SeO2 (space group P42/mbc, No. 135), +2.25% [110]/[001] shear strain | rVV10 | lowest zone-center optical phonon frequency (negative if imaginary) 29.87 cm^-1
Ga2Te5 (space group Cmc21, No. 36) | PET-OMat-S+D3(BJ) (machine-learned potential) | lowest zone-center optical phonon frequency (negative if imaginary) 20.38 cm^-1
Ga2SnTe4 (space group C2/m), on the lattice of Ga2GeTe4 | r²SCAN (remark: doubtful: this method may have relaxed the cell to another structure than the given one) | lowest zone-center optical phonon frequency (negative if imaginary) 28.15 cm^-1
Au2PdSn (space group I-4m2, No. 119) | GGA-PBEsol | lowest zone-center optical phonon frequency (negative if imaginary) 59.27 cm^-1 | basal-plane resistivity due to electron-phonon scattering at 300 K 26.54 μΩ cm | c-axis electron-phonon resistivity at 300 K 25.19 μΩ cm | electron-phonon interaction constant lambda 0.786 | electron mean free path (EMFP) at 300 K 4.536 nm
GeBi2Te4 (space group R-3m, No. 166) | LDA | lowest zone-center optical phonon frequency (negative if imaginary) 33.60 cm^-1
V4Al3 (space group I4/mmm, No. 139) | PET-OMat-S (machine-learned potential) | lowest zone-center optical phonon frequency (negative if imaginary) 132.7 cm^-1
AuGeAs2 (space group C2/m), at 5 GPa | r²SCAN | lowest zone-center optical phonon frequency (negative if imaginary) 64.23 cm^-1
Ti2TaGe3 (space group Pmmm, No. 47) | HSE06 | lowest zone-center optical phonon frequency (negative if imaginary) -112.6 cm^-1
SnSe2 (space group Fdd2, No. 43) | r²SCAN | lowest zone-center optical phonon frequency (negative if imaginary) 14.56 cm^-1
LiTiRuP (space group F-43m, No. 216) | GGA-PBEsol | lowest zone-center optical phonon frequency (negative if imaginary) 256.9 cm^-1 | ⟨ε_∞⟩ 19.74 | directionally averaged long-wavelength refractive index 4.443 | signed birefringence (n_ε − n_ω) 0.000
YRhPtAu (space group Pmmm, No. 47) | GGA-PBEsol | lowest zone-center optical phonon frequency (negative if imaginary) 99.27 cm^-1
LaPtIn3 (space group I4mm, No. 107), (001) biaxial strain, ε = +2% | PET-OMAD-S (machine-learned potential) (remark: doubtful: it relaxed to a cell whose proportions differ from the given one's by over 8%) | lowest zone-center optical phonon frequency (negative if imaginary) 24.71 cm^-1
Gd3CuO6 (space group P-1, No. 2) | GGA-PBEsol | lowest zone-center optical phonon frequency (negative if imaginary) 69.63 cm^-1
SrPt2GaAl (space group I-4m2, No. 119) | MACE-MPA-0 (machine-learned potential) | lowest zone-center optical phonon frequency (negative if imaginary) 81.42 cm^-1
VTl2F4 (space group I4/mmm, No. 139) | r²SCAN | lowest zone-center optical phonon frequency (negative if imaginary) 35.15 cm^-1
BaFeRhP2 (space group I-4m2, No. 119), +1% [001] uniaxial strain, lateral dimensions fixed | PET-OMat-S (machine-learned potential) | lowest zone-center optical phonon frequency (negative if imaginary) 80.62 cm^-1
Au2Zn (space group I4/mmm, No. 139) | GGA-PBEsol | lowest zone-center optical phonon frequency (negative if imaginary) 70.03 cm^-1
Be2GeSiP4 (space group I-4, No. 82) | GGA-PBEsol | lowest zone-center optical phonon frequency (negative if imaginary) 153.1 cm^-1
Sr2InO3F (space group P4/nmm) | r²SCAN | lowest zone-center optical phonon frequency (negative if imaginary) -40.81 cm^-1
K2RbSc3Te6 (space group Cm, No. 8) | r²SCAN | lowest zone-center optical phonon frequency (negative if imaginary) 66.23 cm^-1 | ⟨ε_∞⟩ 6.953 | directionally averaged long-wavelength refractive index 2.637
TiNi2P2 (space group I4/mmm, No. 139) | optPBE-vdW | lowest zone-center optical phonon frequency (negative if imaginary) 128.1 cm^-1
double perovskite Sr2AlTaO6 (space group Fm-3m), +2.4% uniaxial strain along [001], other dimensions held | r²SCAN | lowest zone-center optical phonon frequency (negative if imaginary) 10.77 cm^-1
In2PbCl6 (space group R3, No. 146) | GGA-PBEsol | lowest zone-center optical phonon frequency (negative if imaginary) 37.03 cm^-1 | ⟨ε_∞⟩ 4.008 | directionally averaged long-wavelength refractive index 2.002 | signed birefringence (n_ε − n_ω) 0.009
VS2 (space group P63mc, No. 186) | rVV10 (remark: not the ground state; doubtful) | lowest zone-center optical phonon frequency (negative if imaginary) 29.51 cm^-1